Calculated properties

Q: What does r2SCAN+rVV10 give for the etch step (*Si)GeHF2 + HF(g) → *SiH + GeHF3(g) (HF breaking the last Ge-Si back bond) on hydrogen-terminated silicon (111) with one Si-H bond per top-layer atom (in-plane cell area of 1.15 nm²) (remark: its k-points omit Γ, so the gap may be too wide)?
A: The E$_{LUMO}$ − E$_{vac}$ of the slab (after the step, any gaseous product desorbed) is -3.62 eV.